Within AM05, ZrHfO4 (P-4m2) is found to have a formation enthalpy of -3.5 eV per atom.

CdTbAs (P-6m2) was studied in DFT-LDA, where its mean Fermi velocity ⟨v_F⟩ equals 1.054 10⁵ m/s, its spin polarisation in the vicinity of the Fermi level equals -76.55 % and its max. atomic spin moment m_s equals 6.298 μ_B.

Within DFT (PBEsol), Zn6HfSrGe3 (P-6) is found to have a lattice parameter a of 7.473 Å, a length of lattice vector c of 3.974 Å, a crystal density of 7.571 g/cm^3 and a mean nearest-neighbour (NN) spacing of 2.605 Å.

Pt4WNb3Si4 (Pm) was studied in DFT (PBEsol), where its density of states N(E) averaged over approximately E_F ± 0.4 eV equals 0.566 states/eV per atom.